First-principles data

Formula, Space group, System, Method, Remark, Pair association energy (negative favors association) [eV]
In7Al28As12S2Sb21, P1, far pair, rev-vdW-DF2, doubtful: it includes the strain energy of another functional's geometry, 0.188